Simulation summary

Zn<sub>2</sub>GaSn (space group I-42d) by DFT (r2SCAN) -> colour CIELAB (L*) 88, colour CIELAB (a*) -1, colour CIELAB (b*) 1, colour CIELAB (C*) 2